First-principles data

| Formula | Space group | System | Functional | Surface energy [J/m2] |
|---|---|---|---|---|
| Ta2Co2GeSi (1 1 0) surface | P-4m2, #115 | non-spin-polarized | DFT-r2SCAN | 3.01 |
| MnCoNiGe (2 1 1) surface | F-43m, #216 | - | DFT-r2SCAN | 1.94 |
| MgTi6Ru7 | R-3 | (10-10) surface | DFT-r2SCAN | 2.71 |
| Hf2W3Al (11-20) surface | P63/mmc, #194 | - | DFT-r2SCAN | 2.71 |